{"compound": "a shorted capacitor of tetragonal (P4mm) PbTiO3 (001) between VN(001) electrodes", "system": "16 cation planes thick, ending in TiO2 below and PbO above, rock-salt VN strained to fit the film, abrupt single-domain model", "method": "PBEsol on r2SCAN+rVV10 geometries", "remark": "not checked against measurements; the electrode is strained by up to 5.3%", "energy of the up-polarized state relative to the down-polarized state [J/m^2]": 0.18}
{"compound": "bare (-111) surface of monoclinic ZrO2", "system": "F atom (bonded to C; one of 3 alike) of intact adsorbed CF3COOH, 0.75 nm⁻² coverage", "method": "r2SCAN ΔSCF on r2SCAN+rVV10 geometries", "remark": "its lab check passed, but had no case like this; at best metastable, as a reacted form is lower; a bond of the surface opens", "binding energy E_b of the fluorine 1s level with respect to the vacuum level of the surface without adsorbates (calibrated to one measured line) [eV]": 692.77}
{"compound": "arsenic dangling bond with two Ga neighbours and one Al neighbour plus an added F atom, near an Al2O3/GaAs(001) (As-terminated) interface", "system": "in the GaAs layer, 1.0 Å from its lower arsenic-terminated (001) boundary with Al2O3 (interface 2)", "method": "TASK", "remark": "one site in one model; one charge is only metastable; a lower structure may be missing; the passivant also bonds to other atoms; the passivant doesn't stay bonded at the defect; includes a wider rearrangement of the stack; the defect moves or rebonds away from this site; the same calculation in HSE06 missed its lab check", "(0/-1) charge transition level above the VBM of GaAs [eV]": -0.17}
{"compound": "interstitial O near the interface of amorphous HfO2 on amorphous In2O3", "system": "3.0 Å into the amorphous HfO2 from interface 2, bonded to 3 Hf + 1 O at charge 0, bonded to 3 Hf at charge -2", "method": "hybrid DFT (HSE06)", "remark": "one site in one model; this method missed its lab check", "disproportionation energy U_eff for 2 D^q → D^(q+1) + D^(q−1), q = -1 [eV]": -0.84}
{"compound": "amorphous indium gallium zinc oxide with an atomic ratio of In:Ga:Zn = 10:1:1", "system": "O atom (bonded to 3 In and 1 Ga; 2.89 Å from the defect) at interstitial H (charge -1; as H on metal; nearest metals In at 1.8 Å, Zn at 2.7 Å, In at 2.9 Å, In at 3.3 Å and Ga at 3.3 Å)", "method": "LAK on r2SCAN geometries", "remark": "such values missed their lab check; a learned potential made the glass; the structure isn't a minimum in HSE06; usually not the lowest form at this charge", "C_Q (e²qQ/h) of ¹⁷O [MHz]": -2.27}
{"compound": "clean cobalt (0001) surface", "system": "ordered monolayer of the phosphonic acid C12H27O3P (R-PO(OH)2 → RPO3H* + ½ H2, R = dodecyl)", "method": "optB88-vdW on rev-vdW-DF2 geometries", "remark": "this kind of calculation missed its lab check", "most favourable monolayer density in terms of energy per molecule (of 3.17, 3.81 and 4.76) [molecules/nm²]": 4.76}
{"compound": "PtI2 adsorbed on Pt(111)", "method": "optB88-vdW//rev-vdW-DF2", "remark": "the same calculation in rev-vdW-DF2 missed its lab check", "energy of adsorption (negative = exothermic) [eV]": -4.33, "E_f [reference phases: Pt(s), HI(g), H2(g)] [eV]": -2.72}
{"compound": "MoC", "space_group": "P-6m2", "system": "Mg on Mo's site", "method": "DFT (r2SCAN)", "remark": "not checked against measurements", "dissolution energy of Mg with elemental bulk Mg and Mo as reference states [eV]": 3.52}
{"compound": "β-Si3N4(10-10) with 4.5 NH2/nm² and 4.5 NH/nm²", "system": "band of the C-H stretch of CH3 bonded to N (the lower in wavenumber of 2 such; 3 modes per cell) at the reacting site after the step N-H* + Hf(NMe2)4 → N-Hf(NMe2)3* + HNMe2, supercell cross-section 1.3 nm²", "method": "DFT (PBEsol)", "remark": "the product may have lower forms", "average length of the stretching bonds [Å]": 1.116}
{"compound": "one Cl atom replacing one O atom in a-InGaZnO4 at a reduced density of 5.24 g/cm³", "system": "on a threefold-coordinated O site with Ga (1.81, 1.86 Å) and Zn (2.00 Å) neighbors in the pristine host", "method": "DFT (r2SCAN)", "remark": "a learned potential made the glass; not checked against measurements; one site in one model; a lower form exists", "Fermi level, counted upwards from the conduction band minimum, at which the ion takes two electrons and parts into a neutral O vacancy and a distant ion (charge +1) [eV]": 0.56}
{"compound": "the reaction Al(N(CH3)2)3* → Al(N(CH3)2)2* + N(CH3)2* on Al-terminated RuAl(100) precovered with 1.9 dmbd per nm²", "system": "1.61 nm² cell, dmbd: 2,3-dimethylbutadiene", "method": "harmonic transition-state theory on rev-vdW-DF2", "remark": "this method missed its lab check on clean surfaces' barriers; the layer rearranges into a higher form than its reference, and a lower one may exist; may be too fast, as any rise to the separated fragments isn't counted", "log10 of the rate constant of the forward reaction in s⁻¹ at 200 °C": -7.4, "log10 of the rate constant of the forward reaction in s⁻¹ at 300 °C": -4.6, "log10 of the rate constant of the forward reaction in s⁻¹ at 400 °C": -2.6, "log10 of the unblocked reaction probability per gas-surface encounter at 300 °C (no blocking by the layer)": -15.7}
{"compound": "H-covered GaN(0001) surface", "system": "reaction SiH2Cl2(g) + H* → SiH2Cl* + HCl(g) (exchange with a surface group; the molecule's Cl atom bonds to the surface group's H atom, and the rest of the molecule stays on the surface) at a surface Ga atom, H coverage of 3/4 monolayer, surface supercell of 1.05 nm²", "method": "transition-state theory on ωB97M-V//r2SCAN+rVV10", "remark": "not checked against measurements; the products lie above the transition state", "log10 of the number of barrier crossings per second per free site from the gas at 1 Torr, 700 °C": -0.5, "log10 of the number of barrier crossings per second per free site from the gas at 1 Torr, 900 °C": -0.1, "log10 of the number of barrier crossings per second per free site from the gas at 1 Torr, 1100 °C": 0.3, "log10(k/s⁻¹) from an intermediate at 700 °C": 5.8, "log10(k/s⁻¹) from an intermediate at 900 °C": 6.9, "log10(k/s⁻¹) from an intermediate at 1100 °C": 7.7}
{"compound": "zircon-type ZrSiO4", "system": "Cl interstitial (Cl_i), dopant-favourable growth limit, μ_Cl − μ_Cl(elemental) = -1.2 eV", "method": "r2SCAN with HSE06 band edges", "remark": "a lower state may be missing; an unsure finite-size correction; not checked against measurements", "defect formation energy ΔH_D,q (q = +4, E_F = E_V) [eV]": 0.95, "defect formation energy ΔH_D,q (q = +3, E_F = E_V) [eV]": 1.50}
{"compound": "B3 AlSb", "system": "Mn interstitial (Mn_i)", "method": "r2SCAN+rVV10", "remark": "the guest may have taken a host atom's site", "nearest-neighbor Mn-Al distance (charge state -1) [Å]": 2.50}
{"compound": "amorphous indium gallium zinc oxide with an atomic ratio of In:Ga:Zn = 4:1:1", "system": "In atom (bonded to 6 O; to 5 O without the defect; 3.54 Å from the defect) at interstitial H (charge +1; as a hydroxyl; nearest metals Zn at 2.5 Å, In at 2.6 Å, In at 2.6 Å, In at 3.3 Å and Zn at 3.4 Å)", "method": "DFT (r2SCAN)", "remark": "such values missed their lab check, which had only other elements; a learned potential made the glass; the sign means little, as η is near 1", "quadrupole coupling constant C_Q of ¹¹⁵In [MHz]": 225, "quadrupolar asymmetry parameter η_Q": 0.90}
{"compound": "clean aluminum (111) surface", "system": "ordered monolayer of the thiol C2H6S (R-SH → RS* + ½ H2, R = ethyl)", "method": "optB88-vdW on rev-vdW-DF2 geometries", "remark": "this kind of calculation missed its lab check", "most favourable monolayer density in terms of energy per molecule (of 3.63, 4.15 and 4.84) [molecules/nm²]": 3.63}